Calculated properties

crystal, space group, case, theory, energy relative to the unstrained cell [meV/atom], shear stress [GPa]
Ga₆P₂AsSb₃, P3m1, +3% shear strain between [0001] and [11-20], PET-MAD-S 1.6 (machine-learned potential), 2.294, 0.993